Simulation summary

rock-salt lead(II) selenide, (210) surface, outermost layer a half layer of PbSe, subsurface PbSe, from the bulk band edges; DFT-HSE06; electron affinity: 3.85 eV; vs observed: PbSe (Fm-3m): electron affinity = 4.2 eV
ordered Mg0.5Zn0.5O [R-3m], magnesium self-interstitial (Mg_i); r2SCAN with HSE06 band edges (remark: further charges may be stable); double donor level (+1/+2) above Ev: 4.40 eV; double donor level (+1/+2) below Ec: 0.07 eV; donor level (0/+1) below Ec: 0.02 eV
SrMo6Se4S4 [P1], (011) surface, outermost layer a half layer of Se, subsurface S; DFT-r2SCAN; work function Φ: 5.12 eV
hcp Ni [P63/mmc], (0001) surface, ending in Ni over Ni; DFT-r2SCAN; surface energy σ: 2.04 J m-2; vs observed: Ni (Fm-3m): mean surface energy = 1.94 J/m² (at melting point, in vacuum, zero creep)
TbHo3S6 [P2_1/m], nitrogen dopant on a sulfur site (N_S), Wyckoff position 2e (0.4, 0.25, 0.56), at the chemical potential limit most favorable to the defect; r2SCAN with HSE06 band edges (remark: further charges may be stable); midgap formation energy: 1.33 eV
ordered GaSe0.5S0.5 [P-3m1], (0001) surface, outermost layer S, subsurface Ga, from the bulk band edges; r2SCAN+rVV10; electron affinity: 3.96 eV
magnesium orthogermanate (Mg2GeO4) [Fd-3m], vacancy on the magnesium sublattice (V_Mg), at the allowed chemical potentials that minimize its formation energy; r2SCAN with HSE06 band edges (remark: further charges may be stable); midgap formation energy: 2.87 eV
chalcopyrite Ga2AsP [I-42d], interstitial H, in the growth that favours it most; r2SCAN with HSE06 band edges; charge-state +1 formation energy (EF at the VB maximum): 1.25 eV; charge-state 0 formation energy (EF at the VB maximum): 2.70 eV; charge-state -1 formation energy (EF at the VB maximum): 3.32 eV
TmIrSn [P-62m], (11-21) surface, outermost layer 2 Ir, subsurface 2 Tm and, on the other side, outermost layer IrSn, subsurface Tm; DFT-r2SCAN; γ_avg: 1.29 J m-2; average of the principal surface stresses (mean of both faces, tension positive): 1.7 N/m
SrMo2O2(P2O7)2 [P21/c], (100) surface, ending in O over half a plane of O, O, Mo and P; r2SCAN+U; calculated band gap energy at the crystal face: 2.55 eV
Bi0.375Lu0.625VO4 [I4_1/amd], random-alloy phase; DFT-r2SCAN; mean nearest-neighbour Lu–O distance: 2.34 Å; mean nearest-neighbour Bi–O distance: 2.42 Å
arsenic(II) sulfide (AsS) [Pbcn], hydrogen in an interstitial position (H_i); r2SCAN+rVV10 with HSE06 band edges; transition level (-1/+1) above Ev: 0.81 eV; transition level (-1/+1) below Ec: 0.39 eV